First-principles data

We ran r2SCAN on an In atom (neighbours O at 2.10, 2.13, 2.19, 2.26 and 2.55 Å; H at 1.78 Å; nearest metal Ga at 3.01 Å; 1.78 Å from the defect) at an O vacancy holding two H (charge 0; as two H on metals; the missing O was bonded to 2 In and 1 Ga; nearest metals Ga at 1.8 Å, In at 2.3 Å, Zn at 2.8 Å, In at 2.9 Å and Zn at 3.5 Å) in non-crystalline InGaZnO<sub>4</sub> formed by cooling at 270 kelvin per picosecond (remark: such values missed their lab check, which had only other elements; a learned potential made the glass; includes a lasting rearrangement of the glass) and found that its quadrupole coupling C_Q of ¹¹⁵In is 355 MHz and its field-gradient asymmetry η is 0.85.

We ran transition-state theory on ωB97M-V//PBE0-D3(BJ) on the gas-phase reaction Hf(NMe2)3(NiPr2) → Hf(NHiPr)(NMe2)3 + propene (remark: not checked against measurements) and found that its log10 of the high-pressure rate constant in s⁻¹ (200 °C) is -18.5, its log10 of the high-pressure rate constant in s⁻¹ (300 °C) is -13.0 and its log10 of the high-pressure rate constant in s⁻¹ (400 °C) is -9.1.

We ran binary-encounter-Bethe (BEB) theory on Hartree-Fock orbitals with an ωB97M-V threshold on gaseous AlMe3 (name: trimethylaluminium (TMA)) (remark: not checked against measurements) and found that its electron-impact ionization rate coefficient (Maxwellian electrons, kT = 2 eV) is 3.4e-16 m³/s, its electron-impact ionization rate coefficient (Maxwellian electrons, kT = 3 eV) is 2.8e-15 m³/s, its electron-impact ionization rate coefficient (Maxwellian electrons, kT = 5 eV) is 1.8e-14 m³/s and its electron-impact ionization rate coefficient (Maxwellian electrons, kT = 10 eV) is 9.1e-14 m³/s.

We ran HISS on an O vacancy near the interface of amorphous Al2O3 on amorphous InGaZnO4 (0.4 Å into the amorphous Al2O3 from interface 2, total charge 0, reaction: the O vacancy + H2 → 2 H on its cations) (remark: one path at one site in one model; the H2 is bound to the site; the start is hardly a minimum; not checked against measurements) and found that its energy of the initial state relative to the neutral site alone and H2 in the gas is 1.36 eV.

We ran LAK on r2SCAN geometries on As-doped Ge (Fd-3m, 3.4×10²⁰ cm⁻³, 0.781 at.% substitutional As) (periodically doped with neutral impurities, r2SCAN cell parameters from before doping, excluding SOC, CB edge read at the L point) (remark: not checked against measurements; the Fermi level is uncertain; the sampled k-points may miss some valleys) and found that its Fermi level above the conduction band edge is 0.274 eV.

We ran ωB97M-V//ωB97X-D3(BJ) on gaseous WCp(CO) (name: carbonyl(cyclopentadienyl)tungsten) (remark: a ground state's spin is unsure) and found that its change in the cation's energy on relaxing from the neutral's geometry is -0.61 eV.

When a vacancy on the gallium sublattice in zinc-blende gallium(III) phosphide (charge 0, spin 3/2, about Td symmetry, nucleus: Ga with 4 P at 2.36 Å, 4.58 Å from the atom with the most spin, mean of 12 alike) is calculated with PBEsol on HSE06 geometries (remark: the isotropic part lacks core polarization), the isotropic ⁶⁹Ga hyperfine coupling a is -3.07 MHz and the axial ⁶⁹Ga hyperfine coupling b (A∥ = a + 2b) is -0.10 MHz.

We ran RPBE//r2SCAN+rVV10 on the removal of one surface atom as AlO(g) on initially bare NiAl(110), after adsorbing 13.0 O per nm² (0.92 nm² cell) (remark: not checked against measurements; a rebuilt layer, which a real surface needn't reach; an upper bound; r2SCAN+rVV10's magnetism here may be an artefact) and found that its removal energy (at the easiest site found, with any ligands taken from the surface) is 6.00 eV.